Calculated properties

Formula, Space group, System, experiment, Method, Calculated E_gap [eV]
paramontroseite VO2, Pnma, +1.2% biaxial strain in the (010) plane, "unstrained VO2 (monoclinic M): band gap 0.7 eV (approximate, insulating low-temperature phase)", PBEsol+U, 0.00